r2SCAN gives Sr3Mg2 in P4/mmm an electronic density of states near the Fermi level (within about 0.2 eV) of 0.982 states/eV per atom.
LDA predicts that the (001) surface of MnSi2 (manganese disilicide) in I4/mmm (7.3 Å slab) has an electronic density of states near the Fermi level (within about 0.2 eV) of 0.915 states/eV per atom and a maximum site-projected spin moment of 0.000 μB.
r2SCAN+SOC predicts that Ba2Cu4Zn5 (100) in C2/m (5.1 Å slab) has an electronic density of states near the Fermi level (within about 0.2 eV) of 0.574 states/eV per atom.
r2SCAN gives MnPtCuAl (110) in F-43m (10.6 Å slab) an electronic density of states near the Fermi level (within about 0.2 eV) of 0.400 states/eV per atom, a spin polarization near the Fermi level of -15.08 % and a maximum site-projected spin moment of 4.303 μB.
PBEsol predicts that ScHf3Pt2 (010) in Pmc21 (8.1 Å slab) has an electronic density of states near the Fermi level (within about 0.2 eV) of 1.118 states/eV per atom.
GAM predicts that PdAgZnIn in F-43m has an electronic density of states near the Fermi level (within about 0.2 eV) of 0.296 states/eV per atom and a mean Fermi velocity ⟨vF⟩ of 12.05 10⁵ m/s.
HSE06+D3(BJ) predicts that TiSTe in P2/m has an electronic density of states near the Fermi level (within about 0.2 eV) of 0.144 states/eV per atom.
HSE03 gives 4H hexagonal silver (11-20) (5.7 Å slab) (remark: doubtful) an electronic density of states near the Fermi level (within about 0.2 eV) of 0.404 states/eV per atom.
LDA predicts that bct tin (101) in I4/mmm (7.7 Å slab) (remark: doubtful) has an electronic density of states near the Fermi level (within about 0.2 eV) of 0.519 states/eV per atom.
r2SCAN predicts that a (010)-oriented film of Ba2PtAuAl4 (ca. 8 Å thick, in the ordered crystal's own setting, outermost Al sites occupied by Sn) (remark: doubtful) has an electronic density of states near the Fermi level (within about 0.2 eV) of 0.383 states/eV per atom.
HSE06 predicts that MnP-type rhodium monoarsenide (100) (8.4 Å slab) has an electronic density of states near the Fermi level (within about 0.2 eV) of 0.344 states/eV per atom.
HSE03+SOC gives the (100) surface of LaRuGe3 in I4mm (4.4 Å film) an electronic density of states near the Fermi level (within about 0.2 eV) of 0.443 states/eV per atom.
r2SCAN predicts that Ru3Ga2Al (100) in Cmmm (4.2 Å slab) has an electronic density of states near the Fermi level (within about 0.2 eV) of 1.288 states/eV per atom.
rev-vdW-DF2 predicts that the (100) surface of W2NiP3 in C2/m (12.1 Å film) has an electronic density of states near the Fermi level (within about 0.2 eV) of 0.586 states/eV per atom.
r2SCAN gives YTaAl (100) in P4/nmm (6.1 Å slab) an electronic density of states near the Fermi level (within about 0.2 eV) of 1.317 states/eV per atom.
r2SCAN predicts that HfRhAs (10-10) in P-62m (22.9 Å slab) has an electronic density of states near the Fermi level (within about 0.2 eV) of 0.414 states/eV per atom.
r2SCAN gives the (10-10) surface of Mg6RhBi2 in P-62m (21.1 Å film) an electronic density of states near the Fermi level (within about 0.2 eV) of 0.223 states/eV per atom.
PBEsol gives Ti5Ru4Ga (110) in P4/mmm (6.5 Å slab) an electronic density of states near the Fermi level (within about 0.2 eV) of 0.930 states/eV per atom.
optB88-vdW predicts that Ca2RhN2 in I4/mmm has an electronic density of states near the Fermi level (within about 0.2 eV) of 0.733 states/eV per atom, a VRH shear modulus G of 47.84 GPa, a modulus of elasticity (Hill average) of 121.9 GPa, an elastic constant C11 of 118.5 GPa, an elastic constant C12 of 62.54 GPa and an elastic constant C13 of 61.71 GPa.
r2SCAN predicts that IrCo4 (101) in I4/m (8.9 Å slab) has an electronic density of states near the Fermi level (within about 0.2 eV) of 0.797 states/eV per atom, a spin polarization near the Fermi level of -67.87 % and a maximum site-projected spin moment of 2.161 μB.
r2SCAN+SOC gives LaTiAlGe2 (100) in I-4m2 (10.2 Å slab) an electronic density of states near the Fermi level (within about 0.2 eV) of 0.742 states/eV per atom.
PBEsol gives LaPd4Sn2 (101) in I4/mcm (14.6 Å slab) an electronic density of states near the Fermi level (within about 0.2 eV) of 0.519 states/eV per atom.
PBEsol predicts that Ru2ZnO6 (001) in P42/mnm (9.1 Å slab) has an electronic density of states near the Fermi level (within about 0.2 eV) of 0.650 states/eV per atom.
HISS gives Y3Cu4Si2 (001) in C2/m (23.0 Å slab) (remark: doubtful: the cells may differ in a second way, such as a distortion that only some of them made, so their differences needn't come from the stated change) an electronic density of states near the Fermi level (within about 0.2 eV) of 0.330 states/eV per atom.